Computed values

Calculations on a pair made of an aluminum vacancy and a gallium substitutional on aluminum (V_Al–Ga_Al) in alpha-Al2O3 (#167) (charge -1, spin 1, about C1 symmetry) with PBEsol on HSE06 geometries yield a net spin on all the Al atoms of -0.02 electrons, a net spin on all the Ga atoms of 0.00 electrons and a net spin on all the O atoms of 2.01 electrons.